reaction Ir(CH2CHCHCH2)(Cp)* → Ir(CH2CHCHCH2)* + (Cp)* on Ir(111) | optB88-vdW//rev-vdW-DF2 (remark: this method puts whole depositions too far uphill) | reaction energy (each species adsorbed separately): -2.86 eV
surface reaction CH3CH(ads) + O(ads) → CH2CH(ads) + OH(ads) on Ni(111) | RPBE//rev-vdW-DF2 (remark: not checked against measurements) | reaction energy (each species adsorbed separately): 0.33 eV